Simulation summary

AgBSe2 [C2/c], (0 1 0) slab, outermost layer 2 Se, subsurface Ag, from the bulk band edges by r²SCAN+rVV10 → E_vac − E_CBM 4.0 eV